DFT results

Calculations on ScAuS2 in R-3m, #166 with HSE06 with spin-orbit coupling where it matters, averaged at 300 K, over all directions yield an avg. m_h* at the HSE06 level of 0.47 m₀.

Calculations on Th3AsN3 in R-3 with HSE06 with spin-orbit coupling where it matters, averaged at 300 K, over all directions yield an avg. m_h* at the HSE06 level of 1.97 m₀.

With HSE06 with spin-orbit coupling where it matters, averaged at 300 K, over all directions, we obtain for CdAg2GeTe3Se in Cm, #8 an avg. m_h* at the HSE06 level of 0.37 m₀.

Calculations on BeCd4S5 in I-4, #82 with HSE06 with spin-orbit coupling where it matters, averaged at 300 K, over all directions yield an avg. m_h* at the HSE06 level of 1.05 m₀.